TASK gives the Bi_Si defect (site 1 of 2) in orthorhombic SiO₂ (Ibam, #72) (1/12 substitution) a net spin moment of the cell of 1.001 μB and a largest spin moment on one atom of 0.271 μB.